DFT results

crystal & space group & case & experimental value & method & remark & E$_{vac}$ − E$_{CBM}$ [eV] \\
\hline
2H-CuInO$_{2}$ & - & (10$\bar{1}$0) slab, terminated by CuO$_{2}$ over 2 In, from the bulk band edges & - & r²SCAN & - & 4.50 \\
tetragonal Cu$_{2}$CdGeSe$_{4}$ & - & (110) slab, terminated by Se over 2 Cu, from the bulk band edges & - & HSE06 & - & 5.20 \\
Ba$_{3}$OS$_{2}$ & P$\bar{3}$m1 & (10$\bar{1}$2) slab, terminated by Ba over S, from the bulk band edges & - & HSE06 & - & 1.59 \\
Cd2TeS & I-42d & (110) surface, ending in Cd over TeS, from the bulk band edges & - & HSE06 & - & 4.39 \\
Nb$_{2}$Pd$_{3}$S$_{8}$ & Pbam & (110) slab, terminated by Pd over S, S and Nb, from the bulk band edges & - & HSE06 & - & 4.76 \\
Y$_{3}$MnGaS$_{7}$ & P6$_{3}$ & (10$\bar{1}$0) slab, terminated by a half-occupied layer of Mn over S, from the bulk band edges & - & HSE06 & - & 2.74 \\
DyMoB$_{4}$ & Pbam & (100) slab, terminated by B (out of DyMoB) over B, DyMoB (out of DyMoB$_{2}$) and B, from the bulk band edges & - & r²SCAN & 4f levels left out & 4.18 \\
VF4 & P21/c & (31-1) surface, ending in F (out of V2F2) over 2 F, F, V2F (out of V2F2) and F, from the bulk band edges & - & r2SCAN+U+rVV10 & - & 6.87 \\
Li$_{3}$RhH$_{6}$ & Pnma & (001) slab, terminated by H over a half-occupied layer of Li and 2 H, from the bulk band edges & - & HSE06 & - & 2.46 \\
InGaO$_{3}$ & R$\bar{3}$ & (10$\bar{1}$1) slab, terminated by O over Ga, from the bulk band edges & - & HSE06 & - & 5.53 \\
ZnSiN2 & I-42d & (102) surface, ending in N over Zn2Si2N2, from the bulk band edges & - & r²SCAN & - & 2.83 \\
chlorargyrite (AgCl) & - & (311) slab, terminated by a half-occupied layer of Ag over Cl, from the bulk band edges & AgCl (Fm-3m): electron affinity = 3 eV & HSE06 & - & 4.68 \\
Gd$_{5}$Y$_{3}$O$_{12}$ & I2$_{1}$2$_{1}$2$_{1}$ & (011) slab, terminated by GdO$_{2}$ over Y$_{2}$O$_{2}$, from the bulk band edges & - & r²SCAN & - & 0.93 \\
Cu3PSe2S2 & Pmn21 & (100) surface, ending in half a plane of Cu over S, from the bulk band edges & - & r²SCAN & - & 4.81 \\
BaSrSiS4 & P21/m & (10-1) surface, ending in Sr over S, from the bulk band edges & - & HSE06 & - & 1.13 \\
Cu$_{2}$SiTe$_{3}$ & Cc & (021) slab, terminated by Te over Cu, Te and Si, from the bulk band edges & - & HSE06 & - & 3.67 \\
NH$_{4}$AlF$_{4}$ & P4$_{2}$/mbc & (100) slab, terminated by F over H, from the bulk band edges & - & r2SCAN+rVV10 & - & 1.45 \\
MnNbF6 & P-1 & (101) surface, ending in F over 2 F, from the bulk band edges & - & r2SCAN+U & - & 4.37 \\
CuInTeS & I212121 & (011) surface, ending in Te over In, from the bulk band edges & - & HSE06 & - & 4.35 \\
SiTeS & P2$_{1}$/c & (100) slab, terminated by Te over S, from the bulk band edges & - & HSE06 & - & 3.37 \\
Cu$_{2}$MgSiS$_{4}$ & I$\bar{4}$2m & (001) slab, terminated by a half-occupied layer of Cu over 2 S, from the bulk band edges & - & r²SCAN & - & 2.86 \\
alpha-Cu$_{3}$V$_{2}$O$_{8}$ & - & (001) slab, terminated by O over O and Cu, from the bulk band edges & - & HSE06 & - & 4.43 \\
Cu$_{2}$CdSnTe$_{4}$ & I$\bar{4}$2m & (110) slab, terminated by CdSnTe$_{2}$ over Cu$_{2}$Te$_{2}$, from the bulk band edges & - & HSE06 & - & 4.66 \\
Tl3VSe4 & I-43m & (110) surface, ending in half a plane of Tl over Se, from the bulk band edges & - & HSE06 & - & 3.22 \\
tetragonal CuCr$_{2}$O$_{4}$ & I4$_{1}$/amd & (110) slab, terminated by 2 O over 2 Cr, from the bulk band edges & - & r²SCAN & - & 4.96 \\
clinopyroxene NaInGe$_{2}$O$_{6}$ & - & (11$\bar{1}$) slab, terminated by NaO over Ge, from the bulk band edges & - & r²SCAN & - & 4.05 \\
NiGeO$_{3}$ & R$\bar{3}$ & (0001) slab, terminated by Ni over 3 O, from the bulk band edges & - & r2SCAN+U & - & 2.06 \\
LaY(AsO$_{4}$)$_{2}$ & I$\bar{4}$ & (101) slab, terminated by Y over O, from the bulk band edges & - & HSE06 & - & 1.34 \\
CsGdSiS$_{4}$ & P2$_{1}$2$_{1}$2$_{1}$ & (011) slab, terminated by a half-occupied layer of S over a half-occupied layer of Gd, S, Si, a half-occupied layer of S and S, from the bulk band edges & - & r2SCAN+rVV10 & - & 3.02 \\
Sr2NdSbO6 & P21/c & (10-1) surface, ending in O over O and O, from the bulk band edges & - & HSE06 & 4f levels left out & 1.09 \\
Ca$_{2}$BiO$_{2}$(AsO$_{4}$) & Cmc2$_{1}$ & (110) slab, terminated by O over CaO, from the bulk band edges & - & r²SCAN & - & 1.80 \\
Ca$_{3}$MoO$_{6}$ & R$\bar{3}$ & (01$\bar{1}$2) slab, terminated by CaO$_{2}$ over Ca, from the bulk band edges & - & HSE06 & - & 1.56 \\